Computed values

Compound	Space group	System	Method	Remark	Result
Co	Fm-3m	(111) face, 10.0 Å film	DFT (PBEsol)	-	magnetic moment per atom 1.63 Bohr magnetons per atom
ScHfIr2	P4/mmm	titanium-for-scandium substitution (Ti_Sc), 1 in 8	r2SCAN-L	-	N(E) within ~0.4 eV of E_F 0.621 states/eV per atom
K6MnTe4	P63mc	neutral tellurium vacancy (V_Te) (7-fold site), 44-atom cell	hybrid DFT (HSE06)	-	calculated max. energy gap near E_F 1.520 eV; calculated energy of the lowest unoccupied state relative to the highest occupied state 0.728 eV; net μ_spin per cell 20 Bohr magnetons; highest spin moment of any atom 4.785 Bohr magnetons
LaCu3Ga4	P4/mmm	-	SOGGA	-	N(E) within ~0.4 eV of E_F 0.450 states/eV per atom
SrCu2O3	Cmmm	Hf substituting for Sr, 1 in 6	PET-OMat-S (machine-learned potential)	-	energy of substitution -1.35 eV
CrMnRuSb	F-43m	neutral manganese vacancy (V_Mn), 32-atom cell	PBEsol+DMFT	-	maximum PM-phase persistent d-shell moment 3.743 Bohr magnetons; maximum equal-time d-shell moment 3.867 Bohr magnetons
Ga8Te4Se3S	P1	lead-for-gallium substitution (Pb_Ga) (site 3 of 8), 1 in 16	r2SCAN+D3(BJ)	doubtful: the moment doesn't fit the electron count, so bands are partly filled on this k-mesh	calculated energy of the lowest unoccupied state relative to the highest occupied state 0.000 eV
Pd7ZnAs2Te2	C2/m	nickel-for-palladium substitution (Ni_Pd) (6-fold site), 1 in 28	hybrid DFT (HSE06)	-	N(E) within ~0.4 eV of E_F 0.322 states/eV per atom